BaHfSb2 (#166), constrained to the BaHfAs2 lattice | DFT (r2SCAN) | electronic DOS in a window of about ±0.2 eV centered on the Fermi energy 0.189 states/eV per atom | mean Fermi velocity ⟨v_F⟩ 7.138 10⁵ m/s